KN4ReTh (P21/m) was studied in DFT (r2SCAN), where its theoretical direct band gap with SOC equals 2.84 eV. Within DFT (r2SCAN), Cs3LaO9U2 (P-3m1) is found to have a theoretical direct band gap with SOC of 1.51 eV. Bi2IInS4 (C2/m) was studied in r²SCAN+rVV10, where its theoretical direct band gap with SOC equals 1.30 eV. Within r²SCAN+rVV10, TlCdZnCl5 (C2/c) is found to have a theoretical direct band gap with SOC of 3.82 eV. Ge2HfLi2Rh2Zr (P-4m2) was studied in DFT (r2SCAN), where its theoretical direct band gap with SOC equals 1.89 eV. BiBrTe (P63mc) was studied in r²SCAN+rVV10, where its theoretical direct band gap with SOC equals 0.50 eV. Experiment gives BiBrTe (P3m1) a smallest direct gap of 0.5 eV (295 K, absorption edge). C2F4I2 (P21/c) was studied in r²SCAN+rVV10, where its theoretical direct band gap with SOC equals 3.09 eV. Ac(SO4)F (C2/m) was studied in DFT (r2SCAN), where its theoretical direct band gap with SOC equals 6.43 eV. AlFeRuTa (F-43m) was studied in DFT (r2SCAN), where its theoretical direct band gap with SOC equals 0.64 eV. CaSe4ThTl2 (P2/m) was studied in r²SCAN+rVV10, where its theoretical direct band gap with SOC equals 1.68 eV. Within r²SCAN+rVV10, hexagonal Na3Sb (P63/mmc) is found to have a theoretical direct band gap with SOC of 0.81 eV. When it is measured, the band gap is 1.1 eV (hexagonal, n-type photocathode). Within r²SCAN+rVV10, C24H28Cl4N4O4Pt (P-1) is found to have a theoretical direct band gap with SOC of 2.53 eV. Bi2Cs4Hg2Zn (C2/m) was studied in r²SCAN+rVV10, where its theoretical direct band gap with SOC equals 0.91 eV. AuK2P2Rb3 (R-3m) was studied in r²SCAN+rVV10, where its theoretical direct band gap with SOC equals 1.74 eV. Within r²SCAN+rVV10, C14H10N2O4W (C2/c) is found to have a theoretical direct band gap with SOC of 2.08 eV. Within r²SCAN+rVV10, C13H13IO4S (P-1) is found to have a theoretical direct band gap with SOC of 3.62 eV. BaBiKO4 (I4mm) was studied in DFT (r2SCAN), where its theoretical direct band gap with SOC equals 1.91 eV. BiLuO4 (I41/a) was studied in DFT (r2SCAN), where its theoretical direct band gap with SOC equals 1.12 eV. Br10OsY6 (P-1) was studied in r²SCAN+rVV10, where its theoretical direct band gap with SOC equals 0.29 eV. RbCdAuSe2 (Cmme) was studied in r²SCAN+rVV10, where its theoretical direct band gap with SOC equals 2.17 eV. Within DFT (r2SCAN), GaNaO6Pb2 (R3) is found to have a theoretical direct band gap with SOC of 0.91 eV. Within DFT (r2SCAN), Al2O7RaSb2 (R32) is found to have a theoretical direct band gap with SOC of 4.05 eV. Within DFT (r2SCAN), F4MoO3Pb2 (Cc) is found to have a theoretical direct band gap with SOC of 3.28 eV. Tl2Mo2O7 (P-1) was studied in DFT (r2SCAN), where its theoretical direct band gap with SOC equals 2.99 eV. Within DFT (r2SCAN), F6SnZn2 (P-31m) is found to have a theoretical direct band gap with SOC of 3.99 eV. Within r²SCAN+rVV10, Sn2I3Br (P-3m1) is found to have a theoretical direct band gap with SOC of 1.77 eV. Ba2CeO6Sn (Fm-3m) was studied in DFT (r2SCAN), where its theoretical direct band gap with SOC equals 2.54 eV. Ba4BrIN2 (R-3m) was studied in r²SCAN+rVV10, where its theoretical direct band gap with SOC equals 1.23 eV. Within r²SCAN+rVV10, Cs3Ag2BiBr8 (P-3m1) is found to have a theoretical direct band gap with SOC of 1.93 eV. YInGa2I6 (R3) was studied in r²SCAN+rVV10, where its theoretical direct band gap with SOC equals 2.28 eV. Within r²SCAN+rVV10, Br6CdLaTl (P-31c) is found to have a theoretical direct band gap with SOC of 3.20 eV. Within r²SCAN+rVV10, CaGaI3 (C2/m) is found to have a theoretical direct band gap with SOC of 3.16 eV.